DFT results

ordered Cd$_{0.5}$Zn$_{0.5}$Cl$_2$ (C2/m), sheet, N = 2 layers
functional: PBE+D3(BJ)
electron affinity: 3.91 eV